Calculated properties

| Crystal | Symmetry | Case | Method | Remark | Result |
|---|---|---|---|---|---|
| Ni2GeSi | P21 | -1.6% biaxial strain in the (001) plane | PET-OMat-S (machine-learned potential) | - | energy relative to the unstrained structure 1.707 meV/atom; mean in-plane stress σ∥ (positive = tensile) -1.241 GPa |
| SiO2 | Pna21 | +3% biaxial strain in the (001) plane | PET-MAD-S 1.6 (machine-learned potential) | - | energy relative to the unstrained structure 4.096 meV/atom; mean in-plane stress σ∥ (positive = tensile) 1.439 GPa |
| TiWN | P3m1 | uniaxially strained by +3% along [0001] | PET-OMAD-S (machine-learned potential) | - | energy relative to the unstrained structure 8.539 meV/atom; uniaxial stress (+ tensile, − compressive) 7.777 GPa |
| ZrTaVSi6 | P2 | +1.5% uniaxial strain along [010] | PET-MAD-S 1.6 (machine-learned potential) | - | energy relative to the unstrained structure 3.366 meV/atom; uniaxial stress (+ tensile, − compressive) 4.957 GPa |
| Mg₆CdZnO₈ | C2/m | +2.25% uniaxial deformation along [100], cell otherwise fixed | MACE-MPA-0 (machine-learned potential) | - | energy relative to the unstrained structure 4.571 meV/atom; uniaxial stress (+ tensile, − compressive) 6.300 GPa |
| LaBrCl₂ | Pm | +3% uniaxial deformation along [100], cell otherwise fixed | SevenNet-0 (machine-learned potential) | - | energy relative to the unstrained structure 2.922 meV/atom; uniaxial stress (+ tensile, − compressive) 1.039 GPa |
| tungsten disulfide | P6₃/mmc | (0001) in-plane biaxial strain of +3% | SevenNet-0+D3(BJ) (machine-learned potential) | - | energy relative to the unstrained structure 26.13 meV/atom; mean in-plane stress σ∥ (positive = tensile) 7.625 GPa |
| Mn₂PI | Cm | uniaxially strained by -3% along [100] | SevenNet-0 (machine-learned potential) | - | energy relative to the unstrained structure 2.997 meV/atom; uniaxial stress (+ tensile, − compressive) -1.678 GPa |
| ScLuO₃ | P3m1 | (0001) in-plane biaxial strain of +3.6% | PBEsol | - | energy relative to the unstrained structure 25.70 meV/atom; mean in-plane stress σ∥ (positive = tensile) 9.499 GPa |
| Al3P2As | P3m1 | +1% uniaxial strain along [0001] | PBE | - | energy relative to the unstrained structure 0.992 meV/atom; uniaxial stress (+ tensile, − compressive) 1.451 GPa |
| Ca₂Si₃C | R32 | +2.4% uniaxial deformation along [11̄00], cell otherwise fixed | PET-MAD-S 1.6 (machine-learned potential) | - | energy relative to the unstrained structure 4.111 meV/atom; uniaxial stress (+ tensile, − compressive) 3.011 GPa |
| Fe₅PtNi₄ | P4/mmm | [100]–[001] shear strain: +3.6% | PET-OMat-S (machine-learned potential) | - | energy relative to the unstrained structure 6.963 meV/atom; shear stress τ 4.927 GPa |
| Cu₄Ag₂GaSn | Amm2 | (010) in-plane biaxial strain of -2% | MACE-MPA-0 (machine-learned potential) | - | energy relative to the unstrained structure 1.877 meV/atom; mean in-plane stress σ∥ (positive = tensile) -0.992 GPa |
| iron | I4/mmm | [110]–[001] shear strain: +3.38% | MEAM (force field) | - | energy relative to the unstrained structure 3.139 meV/atom; shear stress τ 2.552 GPa |
| nickel monoaluminide | R3̄m | uniaxially strained by +0.8% along [11̄00] | MEAM (force field) | - | energy relative to the unstrained structure 0.228 meV/atom; uniaxial stress (+ tensile, − compressive) 0.688 GPa |
| Mg₄GeSiO₈ | P3m1 | +2.25% (101̄0) biaxial strain, out-of-plane dimension fixed | PBEsol | doubtful | energy relative to the unstrained structure 9.447 meV/atom |
| Ga₂AlPAs₂ | I4̄m2 | +1.5% uniaxial deformation along [100], cell otherwise fixed | PBEsol | - | energy relative to the unstrained structure 1.995 meV/atom; uniaxial stress (+ tensile, − compressive) 2.057 GPa |
| BiIn₂SbTe₆ | R3m | +2% (001) biaxial strain, out-of-plane dimension fixed | PBE+D3(BJ) | - | energy relative to the unstrained structure 7.172 meV/atom; mean in-plane stress σ∥ (positive = tensile) 1.753 GPa |
| LuScSi₂O₇ | C2 | [010]–[001] shear strain: +1.8% | PBEsol | - | energy relative to the unstrained structure 0.881 meV/atom; shear stress τ 1.313 GPa |
| strontium chromium rhenium oxide | Fm3̄m | +2.4% (110) biaxial strain, out-of-plane dimension fixed | SevenNet-0 (machine-learned potential) | - | energy relative to the unstrained structure 12.95 meV/atom; mean in-plane stress σ∥ (positive = tensile) 6.664 GPa |
| Fe₃Co₂ | C2/m | (010) in-plane biaxial strain of +2% | PBE | doubtful | energy relative to the unstrained structure 6.884 meV/atom |
| PdNiGeSi | Pmc21 | +1.2% uniaxial strain along [100] | PET-OMat-S (machine-learned potential) | - | energy relative to the unstrained structure 0.260 meV/atom; uniaxial stress (+ tensile, − compressive) 0.481 GPa |
| CdZnTe₂ | R3m | -2.25% (0001) biaxial strain, out-of-plane dimension fixed | r2SCAN | doubtful: it includes the strain energy of another functional's geometry | energy relative to the unstrained structure 39.97 meV/atom |
| Ti2TaAl3 | Pmmm | +3% biaxial strain in the (100) plane, other dimensions held | EAM (force field) | doubtful: it relaxed to a cell whose proportions differ from the given one's by over 8% | energy relative to the unstrained structure 17.83 meV/atom; mean in-plane stress σ∥ (positive = tensile) 4.963 GPa |
| Sc₂PCl₂I | - | 2D form, in-plane εxx = εyy = +3% | PBEsol | - | energy relative to the unstrained structure 7.852 meV/atom; mean normal membrane stress (tension positive) 2.087 N/m |
| Nb₂Mo₂CN₃ | P2/m | uniaxially strained by -2% along [010] | SevenNet-0 (machine-learned potential) | - | energy relative to the unstrained structure 2.333 meV/atom; uniaxial stress (+ tensile, − compressive) -3.470 GPa |
| cubic STO | - | uniaxially strained by +3% along [001] | PBE | - | energy relative to the unstrained structure 7.989 meV/atom; uniaxial stress (+ tensile, − compressive) 6.921 GPa |
| Hg₄SSe₃ | P3m1 | (0001) in-plane biaxial strain of +2.4% | PBEsol | - | energy relative to the unstrained structure 8.413 meV/atom; mean in-plane stress σ∥ (positive = tensile) 1.993 GPa |
| Sn₆SiO₈ | P6₃mc | uniaxially strained by +0.5% along [0001] | PBE | - | energy relative to the unstrained structure 0.028 meV/atom; uniaxial stress (+ tensile, − compressive) 0.297 GPa |
| Y3In2Al2GaN8 | Cm | -1.2% uniaxial strain along [100] | PBEsol | - | energy relative to the unstrained structure 1.501 meV/atom; uniaxial stress (+ tensile, − compressive) -3.397 GPa |
| hcp gold | - | (112̄0) in-plane biaxial strain of -0.8% | PBE+D3 | doubtful | energy relative to the unstrained structure -0.412 meV/atom |
| NbS₂Cl₂ | C2/m | -3.6% uniaxial deformation along [001], cell otherwise fixed | MACE-MPA-0+D3(BJ) (machine-learned potential) | - | energy relative to the unstrained structure 5.663 meV/atom; uniaxial stress (+ tensile, − compressive) -2.514 GPa |